[PBE0-D3(BJ)] gas-phase reaction SnMe3(hfac) → SnMe3 + hfac, hfac: hexafluoroacetylacetonato: shortest Sn-O separation between the reactant's central atom and its leaving ligand = 2.096 angstrom, longest Sn–O distance to the leaving group in the reactant = 2.666 angstrom, sum of Wiberg-Mayer bond orders to the leaving ligand = 0.58, relaxed force constant of the bond that breaks = 143 N/m, q_Bader(leaving ligand) in the reactant = -0.80 e, D_e (frozen fragment geometries) = 407 kJ mol⁻¹